Computed values

Task: estimate the HSE12s result for FeIrSi8 [Cmmm].
Answer: density of states within about 0.2 eV of the Fermi energy 0.152 states/eV per atom

Task: estimate the GGA-PBEsol result for BaNiPdSi [R3m] (at the lattice parameters of BaPdNiGa).
Answer: density of states within about 0.2 eV of the Fermi energy 0.685 states/eV per atom, mean Fermi speed 4.472 10⁵ m/s, Drude plasma energy ħω_p averaged over directions 5.177 eV, ab-plane unscreened plasma frequency 6.217 eV, ρ × λ (directional average) 11.52 10⁻¹⁶ Ω m² and in-plane ρλ product 8.109 10⁻¹⁶ Ω m²

Task: estimate the vdW-DF3-opt1 result for HfZr3C2As2 [P3m1].
Answer: density of states within about 0.2 eV of the Fermi energy 0.554 states/eV per atom

Q: What does LDA give for WAl2Cu [P4/mmm]?
A: The density of states within about 0.2 eV of the Fermi energy is 0.463 states/eV per atom and the mean Fermi speed is 6.109 10⁵ m/s.

Task: estimate the WC result for Nb6TiZr2 [Fmmm] (under 9 GPa).
Answer: density of states within about 0.2 eV of the Fermi energy 1.559 states/eV per atom

Task: estimate the mBEEF result for LaNi [Cmcm].
Answer: density of states within about 0.2 eV of the Fermi energy 0.832 states/eV per atom and mean Fermi speed 3.985 10⁵ m/s

Q: What does TM give for SV [P-6m2]?
A: The density of states within about 0.2 eV of the Fermi energy is 0.740 states/eV per atom and the mean Fermi speed is 3.553 10⁵ m/s.

Task: estimate the r²SCAN+SOC result for In2AsN [P4/mmm].
Answer: density of states within about 0.2 eV of the Fermi energy 0.429 states/eV per atom and mean Fermi speed 5.004 10⁵ m/s